DFT results

| formula | theory | remark | result |
|---|---|---|---|
| cubic LaAlO3(110) with a cubic GaP(110) overlayer, fit 2 | r2SCAN+rVV10 | - | work of separation 0.692 J/m^2; d_min (film–substrate) 1.70 Å; interface dipole Δ 1.49 eV |
| cubic AlSb(110) with a cubic YbHg(110) overlayer | r2SCAN+rVV10 | this method failed a lab check: work of separation | work of separation 1.42 J/m^2 |